First-principles data

[r2SCAN+rVV10] HF/α-Al₂O₃(11̄02) adsorption system (0.8 molecules nm⁻², initially clean surface), 1.22 nm² slab cell: average Bader charge on added H atoms coordinated to 1 O = 0.66 e, mean H-O bond length for added hydrogen bonded to 1 O = 0.987 angstrom
[r2SCAN+rVV10] GaN(10-10), with one NH2 on each top Ga and one H on each top N, after replacing 2.0 NH2 per nm² by F, 0.99 nm² cell: average Bader charge on added F atoms coordinated to 1 Ga = -0.78 e, mean F-Ga bond length for added fluorine bonded to 1 Ga = 1.803 angstrom
[r2SCAN+rVV10] OH-terminated amorphous Ta₂O₅ (restructured, HCl uptake of 1.6 molecules nm⁻²), 1.27 nm² slab cell (remark: one patch of a glass that a learned potential made; the starting surface has a lower form): average Bader charge on added Cl atoms coordinated to 1 Ta = -0.65 e, mean Cl-Ta bond length for added chlorine bonded to 1 Ta = 2.405 angstrom
[r2SCAN+rVV10] reconstructed, F-bearing fluorinated monoclinic HfO₂(1̄11) surface with 0.8 HF adsorbed per nm², 1.31 nm² slab cell (remark: a rebuilt layer, which a real surface needn't reach): average Bader charge on added F atoms coordinated to 2 Hf = -0.76 e, mean F-Hf bond length for added fluorine bonded to 2 Hf = 2.186 angstrom
[r2SCAN+rVV10] Ge(110), with one H on each top Ge atom, after replacing 0.7 H per nm² by Br, 1.36 nm² cell: average Bader charge on added Br atoms coordinated to 1 Ge = -0.49 e, mean Br-Ge bond length for added bromine bonded to 1 Ge = 2.362 angstrom
[r2SCAN+rVV10] amorphous Si₂N₂O with 1.7 NH₂, 3.4 OH and 3.4 NH per nm², after adsorbing 5.1 HCl per nm², 1.18 nm² slab cell (remark: a rebuilt layer, which a real surface needn't reach; one patch of a glass that a learned potential made; the starting surface has a lower form): mean Bader charge (added Cl held by hydrogen bonds alone) = -0.77 e
[r2SCAN+rVV10] initially bare GaAs(110) surface at HBr coverage of 2.2 nm⁻², 1.35 nm² slab cell: average Bader charge on added Br atoms coordinated to 1 Ga = -0.55 e, mean Br-Ga bond length for added bromine bonded to 1 Ga = 2.334 angstrom
[r2SCAN+rVV10] clean rutile SnO₂(110) surface with 6.2 H nm⁻² adsorbed, 1.29 nm² slab cell (remark: a rebuilt layer, which a real surface needn't reach; electrons probably enter the slab's conduction band, so it's sensitive to the cell and method; sensitive to the slab's thickness): average Bader charge on added H atoms coordinated to 1 O = 0.60 e, mean H-O bond length for added hydrogen bonded to 1 O = 0.970 angstrom